First-principles data

With DFT (r2SCAN), we obtain for Mg3Ir2Ga (Fd-3m, No. 227) a field gradient Vzz (Mg) of -2.79 ×10²¹ V/m², a field gradient's asymmetry (Mg) of 0.27, a quadrupole coupling size (Mg) of 13.4 MHz, a highest NQR line (Mg) of 3.97 MHz, a field gradient Vzz (Ga) of -5.03 ×10²¹ V/m² and a field gradient's asymmetry (Ga) of 0.00.
With r2SCAN+rVV10, we obtain for AcCuCl4 (I41/a, No. 88) a field gradient Vzz (Cu) of 2.24 ×10²¹ V/m², a field gradient's asymmetry (Cu) of 0.00, a quadrupole coupling size (Cu) of 11.9 MHz, a highest NQR line (Cu) of 5.97 MHz, a field gradient Vzz (Ac) of -7.00 ×10²¹ V/m² and a field gradient's asymmetry (Ac) of 0.00.
Calculations on WMo2Te4Se2 (P-6m2, No. 187) with r2SCAN+rVV10 yield a field gradient Vzz (W) of -21.0 ×10²¹ V/m², a field gradient's asymmetry (W) of 0.00, a field gradient Vzz (Mo) of -5.26 ×10²¹ V/m², a field gradient's asymmetry (Mo) of 0.00, a quadrupole coupling size (Mo) of 2.80 MHz and a highest NQR line (Mo) of 0.839 MHz.
Calculations on MgSc6S8 (Fm-3m, No. 225) with DFT (r2SCAN) yield a field gradient Vzz (Mg) of 0.00 ×10²¹ V/m² and a field gradient Vzz (Sc) of -0.03 ×10²¹ V/m².
With DFT (r2SCAN), we obtain for AuBiAs (P3m1, No. 156) a field gradient Vzz (Bi) of 10.3 ×10²¹ V/m², a field gradient's asymmetry (Bi) of 0.00, a quadrupole coupling size (Bi) of 105 MHz, a highest NQR line (Bi) of 17.4 MHz, a field gradient Vzz (As) of 2.61 ×10²¹ V/m² and a field gradient's asymmetry (As) of 0.00.
With DFT (r2SCAN), we obtain for Sr3PdGe3 (C2/m, No. 12) a field gradient Vzz (Pd) of 15.1 ×10²¹ V/m², a field gradient's asymmetry (Pd) of 0.29, a quadrupole coupling size (Pd) of 240 MHz and a highest NQR line (Pd) of 71.0 MHz.
With DFT (r2SCAN), we obtain for NaAg2F3 (Pmmn, No. 59) a field gradient Vzz (Na) of 0.49 ×10²¹ V/m², a field gradient's asymmetry (Na) of 0.09, a quadrupole coupling size (Na) of 1.23 MHz, a highest NQR line (Na) of 0.615 MHz, a field gradient Vzz (Ag) of 4.18 ×10²¹ V/m² and a field gradient's asymmetry (Ag) of 0.96.
Calculations on YCu3Si2 (C2/m, No. 12) with DFT (r2SCAN) yield a field gradient Vzz (Y) of 0.54 ×10²¹ V/m² and a field gradient's asymmetry (Y) of 0.13.
Calculations on Mg2Pt2Zn3 (C2/m, No. 12) with DFT (r2SCAN) yield a field gradient Vzz (Mg) of 0.59 ×10²¹ V/m², a field gradient's asymmetry (Mg) of 0.28, a quadrupole coupling size (Mg) of 2.86 MHz and a highest NQR line (Mg) of 0.844 MHz.
With r2SCAN+rVV10, we obtain for C17H14AgClN2O5 (P21/m, No. 11) a field gradient Vzz (Ag) of -22.6 ×10²¹ V/m², a field gradient's asymmetry (Ag) of 0.50, a field gradient Vzz (N) of -6.09 ×10²¹ V/m², a field gradient's asymmetry (N) of 0.19, a quadrupole coupling size (N) of 3.01 MHz and a highest NQR line (N) of 2.40 MHz.
With DFT (r2SCAN), we obtain for Sm2Co17H3 (R-3m, No. 166) a field gradient Vzz (H) of -0.15 ×10²¹ V/m², a field gradient's asymmetry (H) of 0.37, a quadrupole coupling size (H) of 0.011 MHz and a highest NQR line (H) of 0.009 MHz.
With r2SCAN+rVV10, we obtain for C20H24N2O14Rb2 (P-1, No. 2) a field gradient Vzz (Rb) of 3.54 ×10²¹ V/m², a field gradient's asymmetry (Rb) of 0.61, a quadrupole coupling size (Rb) of 11.4 MHz, a highest NQR line (Rb) of 6.05 MHz, a field gradient Vzz (N) of -6.63 ×10²¹ V/m² and a field gradient's asymmetry (N) of 0.01.
With DFT (r2SCAN), we obtain for CrRhP (Pnma, No. 62) a field gradient Vzz (P) of 2.18 ×10²¹ V/m² and a field gradient's asymmetry (P) of 0.53.
Calculations on Mg6RhAg5 (Immm, No. 71) with DFT (r2SCAN) yield a field gradient Vzz (Rh) of 0.93 ×10²¹ V/m² and a field gradient's asymmetry (Rh) of 0.67.
Calculations on Cs2LaYSe4 (P2/m, No. 10) with r2SCAN+rVV10 yield a field gradient Vzz (La) of 5.03 ×10²¹ V/m², a field gradient's asymmetry (La) of 0.38, a quadrupole coupling size (La) of 25.0 MHz, a highest NQR line (La) of 5.29 MHz, a field gradient Vzz (Y) of 1.85 ×10²¹ V/m² and a field gradient's asymmetry (Y) of 0.04.
With DFT (r2SCAN), we obtain for Nb2FeSi2 (Immm, No. 71) a field gradient Vzz (Si) of 3.01 ×10²¹ V/m² and a field gradient's asymmetry (Si) of 0.51.